Formula  Symmetry  Case  Method  Remark  200 K lattice thermal conductivity [W m⁻¹ K⁻¹]  400 K lattice thermal conductivity [W m⁻¹ K⁻¹]  600 K lattice thermal conductivity [W m⁻¹ K⁻¹]
zinc-blende InAs  F-43m  V on In's site, neutral, 2 unpaired electrons, 1e20 defects/cm³  PBEsol (partly with r2SCAN force constants) + T-matrix and Boltzmann transport  the same calculation in r2SCAN missed its lab check; leaves out scattering by the defect's spin or reorientation; the host's gap nearly or wholly closes in this functional  21.8  10.9  7.02
3C-SiC  -  silicon-site cobalt, neutral charge state, 1 unpaired electron, defect concentration 1 × 10²⁰ cm⁻³  r2SCAN + T-matrix and Boltzmann transport  this method missed its lab check; leaves out scattering by the defect's spin or reorientation; rough, as its spin state depends on the k-points; rough, as a distortion around the defect is nearly unstable  87.4  80.5  66.4